Simulation summary

## 2H-barium nickelate, Ge replacing O, 1 in 18
DFT (PBEsol) results
remark: doubtful: the moment doesn't fit the electron count, so bands are partly filled on this k-mesh
net spin magnetisation per cell: 1.404 μ_B
largest atomic spin magnetic moment: 0.392 μ_B

## Ca3Sb2P (space group P63)
PET-OMat-S (machine-learned potential) results
transverse acoustic velocity v_T in polycrystalline form: 2.297 km s⁻¹
Debye temperature (elastic): 245.4 K

## Ti6GaC (space group R-3), (11-20) surface, 3.9 Å film
HSE06 hybrid DFT results
N(E) within ~0.2 eV of E_F: 0.691 states/eV per atom

## (0001) Mo2VTi2 surface (space group R-3m), 4.5 Å film
PBEsol+DMFT results
maximum PM-phase persistent d-shell moment: 0.248 μ_B
max. d-shell μ_inst: 1.825 μ_B
quasiparticle mass enhancement 1/Z: 1.215

## GaZnPdRh, (110) thin film, about 8 Å thick, with Cd for the outermost Ga
DFT-LDA results
calculated energy band gap: 0.00 eV

## CsCl-type cobalt aluminide, Mn replacing Al, 6.25% Mn
PBEsol+DMFT results
maximum PM-phase persistent d-shell moment: 3.341 μ_B
max. d-shell μ_inst: 3.536 μ_B

## InLu2F7 (space group Cmmm)
B3LYP results
calculated energy band gap: 5.60 eV

## Al5InP2Sb4 (space group P1), neutral O in an interstitial position, 36-atom cell, from the pure elements
r2SCAN+D3(BJ)-ATM results
remark: doubtful: it includes the strain energy of another functional's geometry
E_f: -2.91 eV

## HfTi3C2Si2 (space group Pm)
HSE06 hybrid DFT results
N(E) within ~0.4 eV of E_F: 0.339 states/eV per atom

## In3Ga3As2Sb4 (space group Cm)
r2SCAN meta-GGA results
formation energy per atom: -0.26 eV/atom

## Co7Fe5 (space group P3m1), Ru replacing Fe (site 5 of 5), 6.67% Ru
DFT (PBEsol) results
remark: doubtful
N(E) within ~0.4 eV of E_F: 1.361 states/eV per atom
spin polarisation near the Fermi level: -9.03 %
net spin magnetisation per cell: 39.33 μ_B
largest atomic spin magnetic moment: 2.165 μ_B

## Ti2AgCuAl2 (space group Amm2), neutral Ag vacancy (12-fold site), 36-atom cell, from the pure elements
HSE06 hybrid DFT results
remark: doubtful: it includes the strain energy of another functional's geometry
E_f: 1.01 eV

## Ti6HfSiC4 (space group P-6m2), Zr replacing Ti (site 2 of 3), 1 in 24
r2SCAN meta-GGA results
lattice parameter along the a axis: 3.081 Å
c: 18.90 Å
average nearest-neighbor distance at the 3-coordinate dopant site: 2.225 Å
per-atom volume change ΔV/V_0: 1.008 %

## (110) AlCoRuTi surface (space group F-43m), 8.3 Å film
DFT (PBEsol) results
N(E) within ~0.2 eV of E_F: 0.558 states/eV per atom

## AgRhMg3 (space group Cmcm), neutral Rh vacancy defect, 30-atom cell, from the pure elements
optB88-vdW results
remark: doubtful: it includes the strain energy of another functional's geometry
E_f: 1.15 eV

## B2 MoW, neutral Mo vacancy defect, 32-atom cell, W-rich
DFT (PBEsol) results
E_f: 3.37 eV